Computed values

Formula, Symmetry, Method, Result
ordered Ta0.5Nb0.5VO4, P-1, GGA-PBE, average distance from V to its 6 nearest neighbors 2.020 Å
TaV3P4, Cm, GGA-PBEsol, average distance from V to its 6 nearest neighbors 2.392 Å
TiVO4, P21, GGA-PBEsol, average distance from V to its 6 nearest neighbors 1.912 Å
ordered VWS3.5Se0.5, Pm, PBE+D3(BJ), average distance from V to its 6 nearest neighbors 2.374 Å
Hf2ZrVTiN5, Imm2, GGA-PBEsol, average distance from V to its 6 nearest neighbors 2.157 Å
TaV3O8, C2/m, GGA-PBE, average distance from V to its 6 nearest neighbors 1.965 Å
Ta4Ti2NbVB8, C2/m, GGA-PBEsol, average distance from V to its 6 nearest neighbors 2.201 Å; average distance from Nb to its 6 nearest neighbors 2.254 Å
WTiV2O8, Pm, GGA-PBEsol, average distance from V to its 6 nearest neighbors 1.949 Å